Computed values

compound, symmetry, theory, result
CaHf2O2N2, R-3m, rev-vdW-DF2, computed VBM–CBM gap 2.65 eV
Y6BeBr12, R-3, "a learned potential, harmonic, on a structure that the potential relaxed and DFT didn't", "MLIP-predicted lowest ω_opt(Γ) (< 0 if imaginary) 41 cm⁻¹; highest Γ-point phonon frequency without LO-TO splitting (machine-learning potential) 522 cm⁻¹; minimum phonon frequency over cell-doubling q-points with a machine-learned interatomic potential (negative values denote imaginary frequencies) 26 cm⁻¹; MLIP minimum phonon frequency ω_min (negative if imaginary, otherwise 0) 0 cm⁻¹; maximum phonon frequency (machine-learning potential) 535 cm⁻¹; average vibrational frequency calculated with a machine-learned force field 135 cm⁻¹"
Ba₄Bi₂N, "I4/mmm, #139", r²SCAN+rVV10, mass density 6.24 g/cc; energy relative to the most stable decomposition products 86 meV per atom; cohesive energy 3.71 eV per atom; total DOS at the Fermi energy 0.45 per eV per atom
K2AgAuS2, P21/c, r²SCANh, volume per atom 31.4 Å3/atom